Simulation summary

We ran r2SCAN+U on MgFeGeO4 (Imma) and found that its elastic stiffness C44 is 90.4 GPa, its elastic stiffness C55 is 100 GPa and its elastic stiffness C66 is 66.6 GPa. We ran r2SCAN+U on Li2CrF6 (P21/c) and found that its elastic stiffness C11 is 90.6 GPa, its elastic stiffness C12 is 52.3 GPa, its elastic stiffness C13 is 29.8 GPa, its elastic stiffness C22 is 90.8 GPa, its elastic stiffness C23 is 29.7 GPa and its elastic stiffness C33 is 111 GPa. We ran r2SCAN+U on NiMnCr2O6 (R3) and found that its elastic stiffness C11 is 382 GPa, its elastic stiffness C12 is 156 GPa, its elastic stiffness C13 is 150 GPa, its elastic stiffness C33 is 344 GPa, its elastic stiffness C44 is 134 GPa and its elastic stiffness C14 is -5.0 GPa. We ran r2SCAN on Sc3ZrRu4 (R-3m) and found that its elastic stiffness C11 is 251 GPa, its elastic stiffness C12 is 111 GPa, its elastic stiffness C13 is 127 GPa, its elastic stiffness C33 is 236 GPa, its elastic stiffness C44 is 85.0 GPa and its elastic stiffness C14 is 23.0 GPa. When La3Mg2Zn9 (Immm) is calculated with r2SCAN, the elastic stiffness C44 is 35.7 GPa, the elastic stiffness C55 is 20.1 GPa and the elastic stiffness C66 is 38.4 GPa. When NaNpO2(CO3) (Pmn21) is calculated with r2SCAN, the elastic stiffness C11 is 199 GPa, the elastic stiffness C12 is 55.4 GPa, the elastic stiffness C13 is 8.6 GPa, the elastic stiffness C22 is 130 GPa, the elastic stiffness C23 is 20.3 GPa and the elastic stiffness C33 is 27.8 GPa. When ZnTiN2 (Pna21) is calculated with r2SCAN, the elastic stiffness C44 is 64.3 GPa, the elastic stiffness C55 is 59.4 GPa and the elastic stiffness C66 is 64.4 GPa. We ran r2SCAN on NaGd(SO4)2 (P21/m) and found that its elastic stiffness C44 is 18.9 GPa, its elastic stiffness C55 is 31.2 GPa, its elastic stiffness C66 is 17.9 GPa, its elastic stiffness C15 is 1.7 GPa, its elastic stiffness C25 is 10.7 GPa and its elastic stiffness C35 is 6.5 GPa. We ran r2SCAN on CaY2Si2S8 (Cc) and found that its elastic stiffness C46 is 3.1 GPa. When La2AlCrS6 (P21/c) is calculated with r2SCAN, the elastic stiffness C46 is -3.5 GPa. We ran r2SCAN on SrCa2Ag3 (P4/mmm) and found that its elastic stiffness C11 is 54.4 GPa, its elastic stiffness C12 is 27.3 GPa, its elastic stiffness C13 is 27.6 GPa, its elastic stiffness C33 is 58.5 GPa, its elastic stiffness C44 is 17.3 GPa and its elastic stiffness C66 is 16.7 GPa. We ran r2SCAN+U on Ca4MgNi3Si8O24 (C2) and found that its elastic stiffness C44 is 76.8 GPa, its elastic stiffness C55 is 56.0 GPa, its elastic stiffness C66 is 75.1 GPa, its elastic stiffness C15 is 20.9 GPa, its elastic stiffness C25 is 12.9 GPa and its elastic stiffness C35 is 23.6 GPa. When Ca3MgZn8 (R3m) is calculated with r2SCAN, the elastic stiffness C11 is 103 GPa, the elastic stiffness C12 is 37.3 GPa, the elastic stiffness C13 is 30.1 GPa, the elastic stiffness C33 is 112 GPa, the elastic stiffness C44 is 27.5 GPa and the elastic stiffness C14 is -9.2 GPa. We ran r2SCAN on La2Pt4InSi3 (P-4m2) and found that its elastic stiffness C11 is 199 GPa, its elastic stiffness C12 is 93.6 GPa, its elastic stiffness C13 is 124 GPa, its elastic stiffness C33 is 196 GPa, its elastic stiffness C44 is 57.9 GPa and its elastic stiffness C66 is 25.9 GPa. When Ba3CaLa2Cu6O13 (Cm) is calculated with r2SCAN, the elastic stiffness C46 is -0.7 GPa. When Mg2TaNb2O8 (P-1) is calculated with r2SCAN, the elastic stiffness C44 is 94.6 GPa, the elastic stiffness C55 is 84.1 GPa, the elastic stiffness C66 is 96.2 GPa, the elastic stiffness C14 is -15.2 GPa, the elastic stiffness C15 is -12.8 GPa and the elastic stiffness C16 is -4.8 GPa.